Bi1 Pb1 Te3 (#160) by r2SCAN+rVV10 → density 7.80 g/cm3, energy relative to the most stable decomposition products 96 meV atom⁻¹, cohesive energy per atom 2.87 eV/atom, density of states at the Fermi energy 0.73 per eV per atom
B1 Ga1 Ge11 Mn11 O36 (#1) by HSE06 → density 4.92 g/cm3, energy relative to the most stable decomposition products 25 meV atom⁻¹
Hg5 La2 Sn3 (#65) by r²SCAN → density 10.33 g/cm3, energy relative to the most stable decomposition products 19 meV atom⁻¹, cohesive energy per atom 2.43 eV/atom, density of states at the Fermi energy 0.43 per eV per atom
RbBa2AgHg2Se2S2F2 (C2/m) by r²SCAN → density 6.20 g/cm3, energy relative to the most stable decomposition products 43 meV atom⁻¹, cohesive energy per atom 3.52 eV/atom